Computed values

NaCl-type scandium monoselenide, uniaxially strained by +0.8% along [111] | WC (remark: without LO-TO splitting) | highest zone-center phonon 239 cm-1
Ca2Cd6SiGe (space group P4mm), -2.4% uniaxial strain along [001] | DFT (PBEsol) | density of states within about 0.2 eV of the Fermi level 0.328 states/eV per atom | uniaxial stress, positive in tension -1.912 GPa